| compound | symmetry | functional | remark | formation energy [eV/atom] |
|---|---|---|---|---|
| Ti₈CoPd₃ intermetallic | P4/mmm | DFT-r2SCAN | doubtful: it includes the strain energy of another functional's geometry | -0.41 |
| titanium molybdenum germanide (TiMo₃Ge₈) | Pm | PET-MAD-S 1.6 (machine-learned potential) | - | -0.18 |
| MnGe₃Te₄ | R3̄m | MACE-MPA-0 (machine-learned potential) | - | -0.10 |
| Pt₂CuAl intermetallic | Cmmm | RPA@r2SCAN | - | -0.69 |
| FeS2I | C2/m | SOGGA | doubtful: it includes the strain energy of another functional's geometry | -0.29 |
| lithium manganese telluride (Li₄MnTe₄) | I4̄2m | DFT (LDA) | doubtful: it includes the strain energy of another functional's geometry | -0.48 |
| MgGaAlS3Se | Cm | SCAN | doubtful: it includes the strain energy of another functional's geometry | -1.16 |
| Zn₆TeS₅ | P31m | WC | doubtful: it includes the strain energy of another functional's geometry | -0.73 |